Computed values

PoAlGaTe$_4$ (space group #82) | GGA-PBEsol | VRH shear modulus G 18.88 GPa | polycrystalline Young's modulus (Hill) 43.92 GPa | C$_{11}$ 47.11 GPa | C$_{12}$ 1.23 GPa | C$_{13}$ 9.77 GPa
orthorhombic iron ditelluride, at a pressure of 1.5 GPa | PET-OMAD-S (machine-learned potential) | VRH shear modulus G 68.48 GPa | polycrystalline Young's modulus (Hill) 170.0 GPa | Poisson's ratio (Voigt–Reuss–Hill average) 0.241 | v$_L$ (polycrystal) 4.868 km s⁻¹ | transverse sound velocity v$_t$ of the polycrystalline aggregate 2.843 km s⁻¹ | Debye temperature from elastic wave velocities 344.0 K
Sc$_6$InN$_7$ (space group #71) | MACE-MPA-0 (machine-learned potential) | VRH shear modulus G 142.9 GPa | polycrystalline Young's modulus (Hill) 340.9 GPa | Poisson's ratio (Voigt–Reuss–Hill average) 0.193 | v$_L$ (polycrystal) 8.754 km s⁻¹ | transverse sound velocity v$_t$ of the polycrystalline aggregate 5.400 km s⁻¹ | Debye temperature from elastic wave velocities 781.6 K
CaCuAg (space group #74) | MACE-MPA-0 (machine-learned potential) | VRH shear modulus G 21.31 GPa | polycrystalline Young's modulus (Hill) 56.18 GPa | Poisson's ratio (Voigt–Reuss–Hill average) 0.318 | v$_L$ (polycrystal) 3.728 km s⁻¹ | transverse sound velocity v$_t$ of the polycrystalline aggregate 1.924 km s⁻¹ | Debye temperature from elastic wave velocities 234.9 K
FrBiCl$_6$ (space group #148) | PET-MAD-S 1.6 (machine-learned potential) | VRH shear modulus G 5.71 GPa | polycrystalline Young's modulus (Hill) 15.08 GPa | C$_{11}$ 25.56 GPa | C$_{12}$ 7.09 GPa | C$_{13}$ 6.87 GPa | C$_{33}$ 34.94 GPa
D03 Cu$_3$Al | PET-OMAD-S (machine-learned potential) | VRH shear modulus G 36.39 GPa | polycrystalline Young's modulus (Hill) 100.0 GPa | C$_{11}$ 137.2 GPa | C$_{12}$ 130.9 GPa | C$_{44}$ 106.6 GPa | Poisson's ratio (Voigt–Reuss–Hill average) 0.375; vs lab value: Cu3Al (bcc, Im-3m): Young's modulus 81.4 GPa (polycrystal, 873 K)
Hf$_2$AlC (space group #160) | SevenNet-0 (machine-learned potential) | VRH shear modulus G 50.13 GPa | polycrystalline Young's modulus (Hill) 133.2 GPa | C$_{11}$ 205.7 GPa | C$_{12}$ 83.64 GPa | C$_{13}$ 98.06 GPa | C$_{33}$ 191.0 GPa
Rb4HgP2 (space group R-3m) | PET-OMAD-S (machine-learned potential) | VRH shear modulus G 6.74 GPa | polycrystalline Young's modulus (Hill) 17.69 GPa | C$_{11}$ 26.19 GPa | C$_{12}$ 10.44 GPa | C$_{13}$ 7.87 GPa | C$_{33}$ 36.61 GPa